Computed values

Q: What does optB88-vdW on rev-vdW-DF2 geometries give for an ordered monolayer of the phosphonic acid C4H11O3P (R-PO(OH)2 → RPO3H* + H*, R = butyl, H* on a surface anion) on bare MgO(100) (3.79 molecules per nm², 1 per cell) (remark: this kind of calculation missed its lab check; such changes were mostly too negative)?
A: The work function shift ΔΦ on coating (vacuum-level step, excluding band bending) is 1.01 eV.

Task: estimate the rev-vdW-DF2 result for an ordered monolayer of C6H6O (R-OH → RO* + ½ H2, R = phenyl) on clean Pt(111) (3.75 molecules per nm², 1 per cell) (remark: this kind of calculation missed its lab check; such changes were mostly too negative).
Answer: Φ<sub>coated</sub> − Φ<sub>uncoated</sub> -2.01 eV

Q: What does rev-vdW-DF2 give for an ordered monolayer of the carboxylic acid C5H10O2 (R-COOH → RCOO* + ½ H2, R = butyl) on clean Pd(111) (5.09 molecules per nm², 1 per cell) (remark: this kind of calculation missed its lab check; r2SCAN+rVV10's magnetism here may be an artefact; such changes were mostly too negative)?
A: The Φ<sub>coated</sub> − Φ<sub>uncoated</sub> is -1.42 eV.

Task: estimate the optB88-vdW on rev-vdW-DF2 geometries result for an ordered monolayer of the carboxylic acid C7HF5O2 (R-COOH → RCOO* + H*, R = pentafluorophenyl, H* on a surface anion) on bare monoclinic ZrO2(-111) (2.25 molecules per nm², 1 per cell) (remark: this kind of calculation missed its lab check; such changes were mostly too negative).
Answer: work function shift ΔΦ on coating (vacuum-level step, excluding band bending) -0.37 eV

Task: estimate the BEEF-vdW on rev-vdW-DF2 geometries result for an ordered monolayer of the aminosilane C22H49NSi (O-H* + R-SiMe2(NMe2) → O-SiMe2R* + HNMe2, R = octadecyl) on Si(111), with one OH on each top Si atom (2.61 molecules per nm², 1 per cell) (remark: this kind of calculation missed its lab check; such changes were mostly too negative).
Answer: work function shift ΔΦ on coating (vacuum-level step, excluding band bending) -0.22 eV

Q: What does BEEF-vdW on rev-vdW-DF2 geometries give for an ordered monolayer of the phosphonic acid C6H6F9O3P (R-PO(OH)2 → RPO3H* + ½ H2, R = 1H,1H,2H,2H-perfluorohexyl) on bare Ru(0001) (3.17 molecules per nm², 2 per cell) (remark: this kind of calculation missed its lab check; such changes were mostly too negative)?
A: The Φ<sub>coated</sub> − Φ<sub>uncoated</sub> is -0.26 eV.

Task: estimate the BEEF-vdW on rev-vdW-DF2 geometries result for an ordered monolayer of the alcohol C12H26O (R-OH → RO* + ½ H2, R = dodecyl) on bare Ta(110) (4.35 molecules per nm², 1 per cell) (remark: this kind of calculation missed its lab check; such changes were mostly too negative).
Answer: Φ<sub>coated</sub> − Φ<sub>uncoated</sub> -2.26 eV

Q: What does r2SCAN+rVV10 on rev-vdW-DF2 geometries give for an ordered monolayer of the sulfonic acid C6H6O3S (R-SO3H → RSO3* + H*, R = phenyl, H* on a surface anion) on unpassivated (0001) face of hexagonal La<sub>2</sub>O<sub>3</sub> (4.99 molecules per nm², 2 per cell) (remark: this kind of calculation missed its lab check; such changes were mostly too negative; includes a rearrangement of the surface)?
A: The work function shift ΔΦ on coating (vacuum-level step, excluding band bending) is -1.28 eV.

Q: What does rev-vdW-DF2 give for an ordered monolayer of the carboxylic acid C7HF5O2 (R-COOH → RCOO* + ½ H2, R = pentafluorophenyl) on adsorbate-free TiN(100) (2.8 molecules per nm², 1 per cell) (remark: this kind of calculation missed its lab check; such changes were mostly too negative)?
A: The Φ<sub>coated</sub> − Φ<sub>uncoated</sub> is 1.14 eV.

Task: estimate the BEEF-vdW on rev-vdW-DF2 geometries result for an ordered monolayer of the phosphonic acid C2H7O3P (R-PO(OH)2 → RPO3H* + ½ H2, R = ethyl) on clean Ag(111) (4.63 molecules per nm², 1 per cell) (remark: this kind of calculation missed its lab check; such changes were mostly too negative).
Answer: Φ<sub>coated</sub> − Φ<sub>uncoated</sub> -0.61 eV

Task: estimate the r2SCAN+rVV10 on rev-vdW-DF2 geometries result for an ordered monolayer of the amine C12H27N (R-NH2 → RNH2*, R = dodecyl) on bare TiC(100) (4.29 molecules per nm², 2 per cell) (remark: this kind of calculation missed its lab check; such changes were mostly too negative).
Answer: Φ<sub>coated</sub> − Φ<sub>uncoated</sub> -2.34 eV

Q: What does BEEF-vdW on rev-vdW-DF2 geometries give for an ordered monolayer of the carboxylic acid C9H18O2 (R-COOH → RCOO* + ½ H2, R = octyl) on bare β-Mo2N(001) (3.69 molecules per nm², 2 per cell) (remark: this kind of calculation missed its lab check; r2SCAN+rVV10's magnetism here may be an artefact; such changes were mostly too negative)?
A: The Φ<sub>coated</sub> − Φ<sub>uncoated</sub> is -0.72 eV.

Q: What does BEEF-vdW on rev-vdW-DF2 geometries give for an ordered monolayer of the sulfonic acid C10H5F17O3S (R-SO3H → RSO3* + ½ H2, R = 1H,1H,2H,2H-perfluorodecyl) on clean Au(111) (2.29 molecules per nm², 1 per cell) (remark: this kind of calculation missed its lab check; such changes were mostly too negative; without the herringbone reconstruction)?
A: The Φ<sub>coated</sub> − Φ<sub>uncoated</sub> is -0.27 eV.

Q: What does rev-vdW-DF2 give for an ordered monolayer of the aminosilane C16H34F3NSi (O-H* + R-SiMe2(NMe2) → O-SiMe2R* + HNMe2, R = 12,12,12-trifluorododecyl) on hydroxylated α-Al2O3(0001), with 15.3 bridging OH per nm² (2.56 molecules per nm², 2 per cell) (remark: this kind of calculation missed its lab check; such changes were mostly too negative)?
A: The work function shift ΔΦ on coating (vacuum-level step, excluding band bending) is 1.74 eV.

Task: estimate the r2SCAN+rVV10 on rev-vdW-DF2 geometries result for an ordered monolayer of the amine C4H11N (R-NH2 → RNH2*, R = butyl) on bare tetragonal SrTiO3(001), SrO-ended (4.95 molecules per nm², 3 per cell) (remark: this kind of calculation missed its lab check; such changes were mostly too negative).
Answer: work function shift ΔΦ on coating (vacuum-level step, excluding band bending) -0.23 eV

Q: What does r2SCAN+rVV10 on rev-vdW-DF2 geometries give for an ordered monolayer of the alkyne C12H5F17 (R-C≡CH → RCC* + ½ H2, R = 1H,1H,2H,2H-perfluorodecyl) on clean Al(111) (3.63 molecules per nm², 1 per cell) (remark: this kind of calculation missed its lab check; such changes were mostly too negative; a thicker slab binds a little more weakly)?
A: The Φ<sub>coated</sub> − Φ<sub>uncoated</sub> is 0.37 eV.